First-principles data

K2CuFe(CN)6 [C2/m] was studied in r2SCAN meta-GGA, where its absolute difference between majority- and minority-spin VBM energies equals 0.00 eV and its opposite-spin conduction band edge above the CBM equals 3.36 eV.